DFT results

## AlSb (aluminum antimonide) (F-43m), under uniaxial tension along [100], all other stress components relaxed
r2SCAN results
shortest Al–Sb bond length at peak stress among bonds present in the unstrained crystal: 2.89 Å
d_max(Al–Sb) at peak stress over pairs that are neighbors at zero strain: 2.89 Å